With SevenNet-l3i5 (machine-learned potential), we obtain for a (010) slab of YCN (C2/m, No. 12) (3.7 Å film) a surface formation energy of 0.68 J m-2. With SevenNet-0 (machine-learned potential), we obtain for a (010) slab of FeCoNi (Imm2, No. 44) (5.3 Å film) a surface formation energy of 2.23 J m-2.